one-shot HSE06 on r²SCAN+rVV10 orbitals and geometries gives a free-standing (010) slab of monoclinic (P21/c) Hf₀.₅Zr₀.₅O₂ with 6 cation layers (Hf and Zr ordered in alternating planes, 1 × (O → NH) per face per 27 Å² surface cell) (remark: not checked against measurements; sensitive to the arrangement of H; the k-mesh can miss a band edge) an energy from the valence band maximum to the vacuum level (average of both surfaces) of 7.00 eV, a χ (mean of both faces) of 2.51 eV and a theoretical energy gap (counting any surface states) of 4.49 eV.
HSE06 on r²SCAN+rVV10 geometries gives a free-standing (110) slab of monoclinic (P21/c) ZrO₂ with 8 cation layers (+1.5% equibiaxial strain, adsorbate-free) (remark: this method missed its lab check; the k-mesh can miss a band edge) an ionization energy (IE) from the bulk VBM to the mean vacuum level of the two faces of 6.70 eV.
one-shot HSE06 on r²SCAN+rVV10 orbitals and geometries predicts that a free-standing (111) film of 5 cation layers cut from polar orthorhombic (Pca21) HfO2 (polar axis c, with 1 × (NH2⁻ added on the positive face and H⁺ added on the negative face) per 45 Å² cell) (remark: this method missed its lab check; sensitive to the arrangement of H; the k-mesh can miss a band edge) has an IP (bulk VBM, P⁺ surface) of 7.42 eV and a depth of the bulk valence band maximum below the vacuum level of the negative polar face of 7.27 eV.
one-shot HSE06 on r²SCAN+rVV10 orbitals and geometries predicts that a freestanding HfO₂ membrane with (101) faces and 6 cation layers, derived from the tetragonal P42/nmc polymorph (indexed on a 3.6 × 3.6 × 5.2 Å cell, bare, doped with 1 Nb for Hf and 1 N for O per 45 Å² cell, dopants in the outermost cation layer) (remark: not checked against measurements; the doped film is only metastable; the k-mesh can miss a band edge) has an ionisation energy I for the face near the dopant sites of 7.53 eV, an energy from the valence band maximum to the vacuum level at the far face of 7.62 eV, a surface electron affinity on the side of the slab closer to the dopants of 2.21 eV, an electron affinity Eea of the film face away from the dopants of 2.29 eV and a theoretical energy gap (counting any surface states) of 5.33 eV.